| Crystal | Case | Theory | Remark | Result |
|---|---|---|---|---|
| amorphous In-Ga-Zn oxide (In:Ga:Zn = 1:2:1) | Zn atom (neighbours O at 1.94, 1.96 and 2.01 Å; H at 1.78 Å; nearest metal In at 2.86 Å; 1.78 Å from the defect) at an O vacancy with one H 3.4 Å away (charge 0; as H on metal; the missing O was bonded to 1 In, 2 Ga and 1 Zn; the metals nearest to the vacant site are In at 1.8 Å, Zn at 2.0 Å, Ga at 2.5 Å, Ga at 3.2 Å and Ga at 3.3 Å) | r²SCAN | a learned potential made the glass; this form is never the stable one in HSE06 | s contribution to the local spin moment in the PAW sphere 0.005 electrons; p component of the local spin magnetization in the PAW sphere 0.022 electrons; local d spin magnetization in the PAW sphere 0.023 electrons |
| amorphous multicomponent oxide with In, Ga and Zn cations in a mole ratio of 3:2:1 | O atom (neighbours Ga at 1.87 Å (which has 3 O), In at 2.14 Å (5 O), In at 2.28 Å (6 O), In at 2.49 Å (5 O); 2.58 Å from the defect) at an O vacancy with one H 3.4 Å away (charge 0; as H on metal; the missing O was bonded to 2 In and 2 Ga; the metals nearest to the vacant site are Ga at 1.9 Å, In at 2.0 Å, Zn at 2.2 Å, Ga at 2.9 Å and Zn at 3.7 Å) | LAK on r2SCAN geometries | a learned potential made the glass; this form is never the stable one in HSE06 | s contribution to the local spin moment in the PAW sphere 0.008 electrons; p component of the local spin magnetization in the PAW sphere 0.127 electrons |
| amorphous InGaZnO₄ | H atom (neighbours Zn at 1.65 Å (which has 3 O), Ga at 1.73 Å (3 O); nearest O at 2.48 and 2.84 Å) at an O vacancy holding one H (charge 0; as H on metal; the missing O was bonded to 2 Ga and 1 Zn; nearest metals Ga at 1.7 Å, Ga at 1.8 Å, Zn at 2.0 Å, Zn at 3.8 Å and In at 3.8 Å) | HSE06 on r2SCAN geometries | a learned potential made the glass; it may ionize in a larger cell; this form is never the stable one in HSE06 | s contribution to the local spin moment in the PAW sphere 0.059 electrons |
| amorphous In-Zn oxide (In:Zn = 1:3) | O atom (neighbours Zn at 1.91 Å (which has 4 O), Zn at 1.93 Å (4 O), Zn at 1.96 Å (3 O), Zn at 2.01 Å (4 O); 5.97 Å from the defect) at an O vacancy holding one H (charge 0; as H on metal; the missing O was bonded to 4 Zn; nearest metals Zn at 1.9 Å, Zn at 2.1 Å, Zn at 2.1 Å, Zn at 2.7 Å and Zn at 3.3 Å) | HSE06 on r2SCAN geometries | a learned potential made the glass; the structure isn't a minimum in HSE06; it may ionize in a larger cell; this form is never the stable one in HSE06 | s contribution to the local spin moment in the PAW sphere 0.004 electrons; p component of the local spin magnetization in the PAW sphere 0.030 electrons |
| amorphous In-Ga-Zn oxide (In:Ga:Zn = 4:1:1) | O atom (neighbours Zn at 1.97 Å (which has 4 O), In at 2.09 Å (5 O), In at 2.09 Å (3 O); 3.5 Å from the defect) at an O vacancy with one H 4.2 Å away (charge 0; as H on metal; the missing O was bonded to 1 In and 2 Ga; the metals nearest to the vacant site are In at 1.9 Å, Zn at 2.0 Å, In at 2.4 Å, In at 2.5 Å and Ga at 3.4 Å) | LAK on r2SCAN geometries | a learned potential made the glass; the structure isn't a minimum in HSE06; this form is never the stable one in HSE06 | s contribution to the local spin moment in the PAW sphere 0.004 electrons; p component of the local spin magnetization in the PAW sphere 0.065 electrons |
| a-GaZnO (Ga:Zn = 2:1) | Ga atom (neighbours O at 1.89, 1.89, 1.99, 2.04 and 2.06 Å; nearest metal Ga at 2.82 Å; 2.1 Å from the defect) at an O vacancy with one H 3.0 Å away (charge 0; as H on metal; the missing O was bonded to 2 Ga and 2 Zn; the metals nearest to the vacant site are Ga at 1.9 Å, Zn at 2.1 Å, Ga at 2.1 Å, Zn at 3.2 Å and Ga at 3.2 Å) | r²SCAN | a learned potential made the glass; this form is never the stable one in HSE06 | s contribution to the local spin moment in the PAW sphere 0.004 electrons; p component of the local spin magnetization in the PAW sphere 0.004 electrons; local d spin magnetization in the PAW sphere 0.002 electrons |
| amorphous multicomponent oxide with In, Ga and Zn cations in a mole ratio of 1:4:1 | In atom (neighbours O at 2.08, 2.12, 2.29 and 2.33 Å; nearest metal Ga at 3.09 Å; 3.02 Å from the defect) with the most spin in its sphere at an O vacancy holding one H (charge 0; as H on metal; the missing O was bonded to 1 In and 2 Ga; nearest metals Ga at 1.7 Å, Ga at 2.1 Å, In at 3.0 Å, Ga at 3.2 Å and Ga at 3.3 Å) | r²SCAN | a learned potential made the glass; it may ionize in a larger cell; this form is never the stable one in HSE06 | s contribution to the local spin moment in the PAW sphere 0.221 electrons; p component of the local spin magnetization in the PAW sphere 0.077 electrons; local d spin magnetization in the PAW sphere 0.001 electrons |
| amorphous Ga-Zn oxide (Ga:Zn = 1:2) | O atom (neighbours Ga at 1.91 Å (which has 3 O), Ga at 1.92 Å (4 O), Zn at 2.03 Å (5 O), Zn at 2.07 Å (4 O); 3.08 Å from the defect) at an O vacancy holding one H (charge 0; as H on metal; the missing O was bonded to 3 Ga; nearest metals Ga at 1.7 Å, Ga at 1.9 Å, Ga at 2.3 Å, Zn at 3.4 Å and Zn at 3.7 Å) | LAK on r2SCAN geometries | a learned potential made the glass; it may ionize in a larger cell; this form is never the stable one in HSE06 | s contribution to the local spin moment in the PAW sphere 0.010 electrons; p component of the local spin magnetization in the PAW sphere 0.028 electrons |
| amorphous In-Ga-Zn oxide (In:Ga:Zn = 1:3:6) | Ga atom (neighbours O at 1.80, 1.82 and 1.84 Å; nearest metal Zn at 2.66 Å; 2.26 Å from the defect) at an O vacancy holding one H (charge 0; as H on metal; the missing O was bonded to 2 Ga and 1 Zn; nearest metals Ga at 1.7 Å, Zn at 2.0 Å, Ga at 2.3 Å, Zn at 3.2 Å and Ga at 3.3 Å) | LAK on r2SCAN geometries | a learned potential made the glass; this form is never the stable one in HSE06 | s contribution to the local spin moment in the PAW sphere 0.035 electrons; p component of the local spin magnetization in the PAW sphere 0.072 electrons; local d spin magnetization in the PAW sphere 0.020 electrons |
| a-GaZnO (Ga:Zn = 1:5) | Zn atom (neighbours O at 1.92, 1.96, 1.99 and 2.10 Å; nearest metal Zn at 2.77 Å; 4.54 Å from the defect) at an O vacancy with one H 3.4 Å away (charge 0; as H on metal; the missing O was bonded to 1 Ga and 3 Zn; the metals nearest to the vacant site are Ga at 1.6 Å, Zn at 1.9 Å, Zn at 2.4 Å, Zn at 2.5 Å and Zn at 3.3 Å) | HSE06 on r2SCAN geometries | a learned potential made the glass; the structure isn't a minimum in HSE06; this form is never the stable one in HSE06 | s contribution to the local spin moment in the PAW sphere 0.002 electrons; p component of the local spin magnetization in the PAW sphere 0.003 electrons; local d spin magnetization in the PAW sphere 0.002 electrons |
| a-InGaO (In:Ga = 1:2) | In atom (neighbours O at 2.09, 2.11, 2.16, 2.18, 2.22 and 2.29 Å; nearest metal Ga at 2.88 Å; 4.66 Å from the defect) at an O vacancy with one H 2.5 Å away (charge 0; as H on metal; the missing O was bonded to 1 In and 3 Ga; the metals nearest to the vacant site are Ga at 1.8 Å, Ga at 2.0 Å, Ga at 2.3 Å, In at 2.6 Å and Ga at 3.2 Å) | r²SCAN | a learned potential made the glass; this form is never the stable one in HSE06 | s contribution to the local spin moment in the PAW sphere 0.002 electrons; p component of the local spin magnetization in the PAW sphere 0.001 electrons; local d spin magnetization in the PAW sphere 0.000 electrons |